Simulation summary

According to GGA-PBEsol, Co6Ga2Al4ZnIn in C2/m has a formation enthalpy of -0.3 eV atom⁻¹.

According to HSE, RbCl2F in Cm has a calculated largest gap near EF of 4.487 eV and a calculated energy gap between occupied and unoccupied states of 4.487 eV.

According to r²SCAN, a neutral Hf vacancy in HfIr3B4 in P-3 (48-atom cell, from the pure elements) has an E_form of 2.3 eV.

According to r²SCAN, intermetallic NbIrIn(10-10) in P-62m (13.3 Å film) has a ⟨dNN⟩ of 2.692 angstrom, a z_max − z_min of the slab's atomic positions of 11.87 angstrom and a minimum distance between any two atoms of 2.543 angstrom.

According to TASK, C substituting for N (site 2 of 4) in SnSi2N4 in Cc (1 in 16) has a calculated largest gap near EF of 1.783 eV and a calculated energy gap between occupied and unoccupied states of 1.783 eV.

According to LDA, the (001) surface of In4GeS3 in Pmmn (8.5 Å film) (remark: doubtful: it includes the strain energy of another functional's geometry) has a surface energy of 0.4 J/m^2.

According to CHGNet 0.3.0 (machine-learned potential), HfMnO4 in P2/c (remark: not the ground state) has a lowest optical-branch frequency at the BZ center (negative for an imaginary mode) of 93.07 cm-1.

At the GGA-PBEsol level, the (11-20) surface of CsMnInCl6 in P312 (9.8 Å film) shows a maximum atom-resolved spin moment of 4.422 μB.

According to r²SCAN+SOC, α-WB(100) (4.7 Å film) (remark: doubtful: it includes the strain energy of another functional's geometry) has a surface energy of 3.7 J/m^2.

At the PBEsol+DMFT level, Cu substituting for Co (next to 12 Co) in IrCo7 in Fm-3m (1 in 28) shows a maximum dynamically screened moment of a d shell in the paramagnetic state of 0.856 μB and a maximum equal-time d-shell moment of 1.662 μB.

According to r²SCAN, Al substituting for In (site 1 of 2) in MnPt12In3 in P4/mmm (1 in 6) has a substitutional energy of -1.0 eV.

At the GGA-PBEsol level, the (100) facet of lanthanum manganese ruthenium phosphide (LaMnRuP2) in I-4m2 (10.0 Å film) shows a calculated Eg of 0.0 eV.

At the r²SCAN level, a phosphorus-for-selenium substitution (PSe) (site 2 of 4) in Zn7S3Se4 in R3m (1 in 12) shows a cell length a of 3.907 angstrom, a unit-cell parameter c of 67.34 angstrom, a doped-site bond distance d_avg, averaged over the 4 nearest neighbours of 2.301 angstrom and a lattice volume change on a per-atom basis of -0.701 %.

According to SOGGA, a neutral In interstitial in RhIn4 in P2/m (30-atom cell, In-rich) (remark: doubtful: it includes the strain energy of another functional's geometry) has an E_form of 0.1 eV.

According to PBEsol+DMFT, MnPSe4 in C2/m has a maximum dynamically screened moment of a d shell in the paramagnetic state of 2.680 μB and a maximum equal-time d-shell moment of 3.025 μB.

According to vdW-DF3-opt1, a germanium-for-indium substitution (GeIn) in strontium lanthanum indium nitride (SrLa2InN) in P2/m (1 in 6) (remark: doubtful: it includes the strain energy of another functional's geometry) has a substitutional energy of -0.3 eV.

At the GGA-PBEsol level, titanium aluminum nitride (TiAlN2) in R-3m shows a calculated Eg of 0.0 eV.

At the r²SCAN level, Mg2Sc2Co in I4/mmm shows a density of electronic states g(E) within roughly 0.2 eV on either side of the Fermi level of 0.328 states/eV per atom, an electron spin polarization in an energy window around EF of 35.96 % and a maximum atom-resolved spin moment of 1.472 μB.

At the GGA-PBEsol level, the (0001) facet of manganese platinum antimonide (MnPt3Sb8) in R-3 (11.1 Å film) (remark: not the ground state) shows a ⟨dNN⟩ of 2.662 angstrom, a z_max − z_min of the slab's atomic positions of 9.581 angstrom and a minimum distance between any two atoms of 2.605 angstrom.

At the GGA-PBEsol level, intermetallic Mn2Co4ZnIn in P4/mmm shows a crystal density of 9.188 g/cc, a ⟨dNN⟩ of 2.462 angstrom, an average distance between Zn and its 8 nearest neighbours of 2.433 angstrom and an average distance between In and its 8 nearest neighbours of 2.549 angstrom.

According to HSE12s, intermetallic MgNiSn2(100) in Cmmm (4.6 Å film) has a calculated Eg of 0.0 eV.

According to HSE, ordered Ba0.5Sr0.5PdP(11-20) in P-3m1 (6.2 Å film) has a WF of 2.9 eV.

According to HSE06+D3(BJ), an aluminum-for-tin substitution (AlSn) in hafnium tin platinum sulfide (HfSnPt2S8) in Cm (1 in 4) has a calculated largest gap near EF of 1.343 eV and a calculated energy gap between occupied and unoccupied states of 0.000 eV.

At the rVV10 level, a neutral Te interstitial in As2Te5 in C2/m (35-atom cell, Te-rich) shows an E_form of 1.6 eV.

At the r²SCAN level, Si4C3Ge in Pmn21 shows a calculated Eg of 0.0 eV.

At the WC level, a neutral gallium-on-titanium antisite defect (GaTi) in titanium gallium fluoride (TiGaF5) in C2/c (28-atom cell) shows a net magnetic moment of the simulation cell (spin only) of 0.999 μB and a maximum atom-resolved spin moment of 0.360 μB.

According to PET-OMat-S (machine-learned potential), the (110) facet of aluminum nitride (AlN) in P4_2/mnm (5.6 Å film) has a surface energy of 2.3 J/m^2.

According to r²SCAN+rVV10+SOC, a lead-for-silver substitution (PbAg) in platinum silver boride (Pt2AgB) in P2_1/m (1 in 8) has a density of electronic states g(E) within roughly 0.4 eV on either side of the Fermi level of 0.278 states/eV per atom.

According to GGA-PBEsol, intermetallic Ti2Ni(100) in I4/mmm (13.4 Å film) has a WF of 3.7 eV.

At the GGA-PBEsol level, titanium palladium germanide (TiPdGe) in P-62m shows a density of electronic states g(E) within roughly 0.4 eV on either side of the Fermi level of 0.637 states/eV per atom.

According to HSE, a neutral indium vacancy defect (VIn) in ordered In0.25Al0.75P in Cm (48-atom cell) (remark: doubtful: the moment doesn't fit the electron count, so bands are partly filled on this k-mesh) has a calculated largest gap near EF of 1.387 eV, a calculated energy gap between occupied and unoccupied states of 0.000 eV, a net magnetic moment of the simulation cell (spin only) of 2 μB and a maximum atom-resolved spin moment of 0.442 μB.

At the BLYP level, cobalt aluminum cadmium silicide (Co6Al5CdSi3) in P31m (middle pair) (remark: doubtful: it includes the strain energy of another functional's geometry) shows a defect–defect interaction energy (negative if attractive) of -0.248 eV.